Simulation summary

Cd on the Tl site (Cd_Tl) in Li₂Tl in No. 63 (1 of 12 replaced) was studied in MS-PBEl (remark: doubtful: it includes the strain energy of another functional's geometry), where its substitution energy E_sub equals 0.19 eV.
Within MS1, Sc on the Ni site (Sc_Ni) in L12 Ni₃Ge (1 of 24 replaced) (remark: doubtful: it includes the strain energy of another functional's geometry) is found to have a substitution energy E_sub of 0.14 eV.
Cu on the Pd site (Cu_Pd) (5-fold site) in Y₂Pd₃ZnSi₄ in No. 115 (1 of 12 replaced) was studied in PET-OMat-S (machine-learned potential), where its substitution energy E_sub equals 0.95 eV.
Nb on the Zr site (Nb_Zr) in ScZr₄ in No. 12 (1 of 24 replaced) was studied in MS-B86bl (remark: doubtful: it includes the strain energy of another functional's geometry), where its substitution energy E_sub equals 0.51 eV.
As substituting for Te in Ga2Se2Te in I41md (1 in 6) was studied in r²SCAN+D4, where its substitution energy E_sub equals 1.32 eV.
Na on the Ca site (Na_Ca) (next to 3 Ag, 6 P and 3 Zn) in Ca₃Ag₂Zn₂P₄ in No. 164 (1 of 9 replaced) was studied in vdW-DF-cx (remark: doubtful: it includes the strain energy of another functional's geometry), where its substitution energy E_sub equals 1.74 eV.
Se on the Te site (Se_Te) (site 7 of 7) in MgHg₆Te₇ in No. 8 (1 of 21 replaced) was studied in r2SCAN meta-GGA, where its substitution energy E_sub equals -0.05 eV.
Bi on the S site (Bi_S) in Ag₂CdSnS₄ in No. 121 (1 of 16 replaced) was studied in TM (remark: doubtful: it includes the strain energy of another functional's geometry), where its substitution energy E_sub equals 1.71 eV.
Au substituting for Cd (site 2 of 3) in ScCd3InO6 in R3m (1 in 12) was studied in SCAN+rVV10 (remark: doubtful: it includes the strain energy of another functional's geometry), where its substitution energy E_sub equals 3.54 eV.
Pb substituting for Nb (site 3 of 3) in NbSe2 in P-6m2 (1 in 12) was studied in rVV10, where its substitution energy E_sub equals 3.36 eV.
Within DFT (PBEsol), Lu on the Y site (Lu_Y) in CaYIr₄ in No. 216 (1 of 4 replaced) is found to have a substitution energy E_sub of 0.10 eV.
Within HSE06 hybrid DFT, Lu on the La site (Lu_La) (8-fold site) in monoclinic lanthanum oxyorthosilicate (1 of 8 replaced) is found to have a substitution energy E_sub of 0.62 eV.
La substituting for Yb in YbBr2 in Pbcn (1 in 8) was studied in DFT (PBEsol) (remark: doubtful: a missing or small moment may come from starting with too little spin, or none), where its substitution energy E_sub equals 1.22 eV.
Within optB88-vdW, Pb on the Mo site (Pb_Mo) in Cr3Si-type Mo₃Al (1 of 24 replaced) (remark: doubtful: it includes the strain energy of another functional's geometry) is found to have a substitution energy E_sub of 3.88 eV.
Sn substituting for Bi in BiSe2 in P-1 (1 in 12) was studied in rVV10, where its substitution energy E_sub equals 0.23 eV.
S substituting for F in Rb2NaTiF6 in Fm-3m (1 in 24) was studied in r2SCAN meta-GGA (remark: doubtful: the cells may differ in a second way, such as a distortion that only some of them made, so their differences needn't come from the stated change), where its substitution energy E_sub equals 2.59 eV.
Pt substituting for Co in SrCoRuGe2 in I-4m2 (1 in 5) was studied in DFT-LDA (remark: doubtful: it includes the strain energy of another functional's geometry), where its substitution energy E_sub equals -1.16 eV.
Within BEEF-vdW, Sn on the Mg site (Sn_Mg) in MgSc₂Au₄Al in No. 166 (1 of 4 replaced) (remark: doubtful: it includes the strain energy of another functional's geometry) is found to have a substitution energy E_sub of 0.52 eV.
Within HSE06 hybrid DFT, Fe on the Cu site (Fe_Cu) (next to 1 Ag, 1 Co and 10 Cu) in CoAgCu₅ in No. 1 (1 of 20 replaced) (remark: doubtful: it includes the strain energy of another functional's geometry) is found to have a substitution energy E_sub of 0.48 eV.
Within DFT (PBEsol), Pb on the Ge site (Pb_Ge) (site 3 of 4) in GeSiC in No. 1 (1 of 8 replaced) is found to have a substitution energy E_sub of 1.47 eV.
Pb on the Ti site (Pb_Ti) (site 4 of 4) in HfTi₄NbN₆ in No. 6 (1 of 8 replaced) was studied in r2SCAN meta-GGA, where its substitution energy E_sub equals 8.21 eV.
Within DFT (PBEsol), In on the Ga site (In_Ga) (9-fold site) in CaNiGa₆ in No. 123 (1 of 24 replaced) is found to have a substitution energy E_sub of 0.43 eV.
Mo substituting for Pt (site 3 of 3) in PtS in P42/m (1 in 16) was studied in rVV10 (remark: doubtful: it includes the strain energy of another functional's geometry), where its substitution energy E_sub equals 1.32 eV.
Within MS1, Br on the Te site (Br_Te) (site 1 of 4) in Sn₅Te₇ in No. 164 (1 of 21 replaced) (remark: doubtful: it includes the strain energy of another functional's geometry) is found to have a substitution energy E_sub of -0.60 eV.
Bi substituting for As (next to 6 Nb) in TaNbCAs in P-6m2 (1 in 8) was studied in AM05 (remark: doubtful: it includes the strain energy of another functional's geometry), where its substitution energy E_sub equals 2.26 eV.
Within r²SCAN+D3(BJ), N on the O site (N_O) (6-fold site) in Sr₆NbO₈ in No. 139 (1 of 16 replaced) is found to have a substitution energy E_sub of 3.23 eV.
Ir on the Pt site (Ir_Pt) (next to 4 Ge, 3 Pd and 3 Pt) in PdPt₂NiGe₂ in No. 156 (1 of 12 replaced) was studied in DFT (PBEsol), where its substitution energy E_sub equals 0.49 eV.
Within SG4, Pb on the Ti site (Pb_Ti) in Ti₂WMoSe₈ in No. 44 (1 of 4 replaced) (remark: doubtful: it includes the strain energy of another functional's geometry) is found to have a substitution energy E_sub of 4.31 eV.
Ge substituting for Ga in LaRhGa in P4/nmm (1 in 8) was studied in PET-OMAD-S (machine-learned potential), where its substitution energy E_sub equals -0.40 eV.
Si on the Al site (Si_Al) (site 2 of 3) in Ga₅Al₃As₈ in No. 160 (1 of 9 replaced) was studied in HSE06 hybrid DFT (remark: doubtful: it includes the strain energy of another functional's geometry), where its substitution energy E_sub equals 2.27 eV.
Cd substituting for In (site 1 of 3) in In3Ga2P5 in Cm (1 in 9) was studied in LAK (remark: doubtful: it includes the strain energy of another functional's geometry), where its substitution energy E_sub equals 1.40 eV.
Within r2SCAN meta-GGA, Au on the Ca site (Au_Ca) in rock-salt calcium oxide in No. 225 (1 of 16 replaced) is found to have a substitution energy E_sub of 7.39 eV.